crystal  space group  system  functional  remark  mean Fermi velocity [×10⁵ m/s]
CaZnSn  P63/mmc  r2SCAN structure  LAK  -  5.75
Ga₂Sr  No. 191  r²SCAN geometry  r2SCAN  -  6.55
alpha-La  -  r²SCAN geometry  HSE06  the structure isn't fully relaxed; the lattice has imaginary phonons at 295 K in one or more functionals  4.72
C15 CaPd2  Fd-3m  r2SCAN structure  PBEsol  -  4.43
Ag₄Lu  No. 87  r²SCAN geometry  r²SCAN + spin-orbit coupling  -  8.04
TlPd₂Li  No. 139  r²SCAN geometry  r²SCAN + spin-orbit coupling  -  10.4
Hf4CuP  P4/mcc  r2SCAN structure  LAK  -  3.47
Mg  No. 229  r²SCAN geometry  r2SCAN  the lattice has imaginary phonons at 295 K in one or more functionals  12.7
Ca2AgSi3  Fmmm  r2SCAN structure, axes a < b < c  PBEsol  -  4.61
K2SnBi  Pbcm  r2SCAN structure, axes c < a < b  HSE06  without dispersion, so weakly bound layers or chains may lie too far apart; this method found a gap on its coarse mesh, which may be false  8.94
PdLaSb₂  No. 129  r²SCAN geometry  r²SCAN + spin-orbit coupling  without dispersion, so weakly bound layers or chains may lie too far apart  4.82
Sn₅Sr₃  No. 63  r2SCAN cell and atomic positions, with c > a > b  r2SCAN  -  4.93
LaI₂  No. 139  r²SCAN geometry  LAK  without dispersion, so weakly bound layers or chains may lie too far apart  4.92
Pd2B  Pnnm  r2SCAN structure, axes c < a < b  r2SCAN  -  8.29
TlLu₃C  No. 221  r²SCAN geometry  LAK  its Fermi surface is small, so slight doping could change this greatly  4.31
LuAgPb  P-62m  r2SCAN structure  LAK  -  4.77